Calculated properties

compound	space group	system	functional	remark	result
SrMo2Si2C	P4/mmm	+3.6% shear strain between [100] and [001]	DFT-HSE06	-	DOS near EF (about ±0.2 eV) 0.275 states/eV per atom; elastic strain energy 6.343 meV per atom; shear stress 3.462 GPa
Ni2AgZn	P4/mmm	-	DFT-PBEsol	-	lowest zone-center optical phonon frequency (negative if imaginary) 135.1 cm^-1
AuCuSi	F-43m	-	DFT-PBEsol	-	single-crystal elastic constant C44 37.98 GPa; isotropically averaged Drude plasma energy 8.784 eV; mean ρ0 × λ over crystal directions 7.246 10⁻¹⁶ Ω m²; VRH Poisson's ratio 0.395; polycrystalline longitudinal sound velocity 4.191 km s⁻¹; polycrystalline shear wave velocity 1.750 km s⁻¹
Y2H2Se3S	Pm	-	HSE06+D3	-	largest normal-mode wavenumber at the simulation cell's Brillouin-zone center 2417 cm^-1; mixing enthalpy with respect to Pmn21 YHSe2 and Pmn21 YHS2 13.83 meV per atom
NiCu3In2	P-3m1	-	DFT (LDA)	without LO-TO splitting	ω_max(Γ) 220 cm^-1
HfNi2Si2	I4/mmm	-	DFT-r2SCAN	-	unit-cell parameter a 3.724 Å; c lattice constant 9.621 Å; mass density 8.762 g/cm^3; average nearest-neighbor distance 2.371 Å; minimum distance from Hf to its nearest neighbors 2.873 Å; longest Hf–neighbour distance in the first coordination sphere 3.042 Å
BaCuTe2	I-4m2	-	DFT-r2SCAN	-	bulk modulus B 45 GPa
SrO2	Cmcm	on the lattice of CaO2	HSEsol	-	theoretical E_gap 4.69 eV
InCl2I	C2/m	-	evGW0@r2SCAN	-	theoretical minimum direct band gap 5.152 eV
BS	R3m	-	DFT (LDA)	-	average volume per atom 13.2 Å3/atom
Ru2Pt3Ag	P4/mmm	on the lattice of Ru2Ni3Ag	DFT-r2SCAN	-	average nearest-neighbor distance 2.576 Å; ⟨dNN⟩ (Pt site, 12-fold coordination) 2.613 Å
BaMgAsBr	P4/nmm	+2% biaxial strain in the (110) plane, other dimensions held	DFT-r2SCAN	-	elastic strain energy 5.752 meV per atom; average in-plane stress (σxx + σyy)/2 (tensile > 0) 1.491 GPa
tetragonal SrMoO4	-	-0.75% biaxial strain in the (001) plane	DFT-PBEsol	-	theoretical minimum direct band gap 3.726 eV
PbGeSi4	Imm2	-	DFT-PBEsol	without LO-TO splitting	ω_max(Γ) 451 cm^-1
Mg2La3In	Cmmm	-	PET-OMat-S (machine-learned potential)	-	lowest zone-center optical phonon frequency (negative if imaginary) 22.95 cm^-1
LiAgGa2Te4	I-4	-	DD-RSH-CAM	-	theoretical minimum direct band gap 2.141 eV
WNiCu2	P4mm	-	DFT-PBEsol	-	DOS near EF (about ±0.2 eV) 0.615 states/eV per atom; avg. Fermi velocity vF 4.206 10⁵ m/s; polycrystalline shear modulus in the Voigt-Reuss-Hill approximation 88.75 GPa; VRH Young's modulus 234.2 GPa; single-crystal elastic constant C11 376.7 GPa; single-crystal elastic constant C12 122.9 GPa
La2NiPd	P4/mmm	-	DFT-r2SCAN	-	c-axis resistivity–mean free path product 12.06 10⁻¹⁶ Ω m²
TaAu5	C2/m	at 3 GPa	DFT-r2SCAN	-	longest Au–neighbour distance in the first coordination sphere 3.133 Å; volume strain εV -1.844 %
SrPtPdGa2	I-4m2	-	DFT-PBEsol	-	E_form -0.76 eV atom⁻¹
Na2SrPbI6	R3	-	DFT-r2SCAN	-	conduction-band effective mass 1.35 m0
MgAl2O4	Cmcm	+0.5% uniaxial strain along [001]	r2SCANh	-	theoretical E_gap 7.05 eV
KAuO2	Cmcm	+0.75% biaxial strain in the (001) plane	DFT-PBEsol	-	theoretical E_gap 1.52 eV
Si3GeS8	I-42m	-	HSE06+D3(BJ)	-	bulk modulus B 39 GPa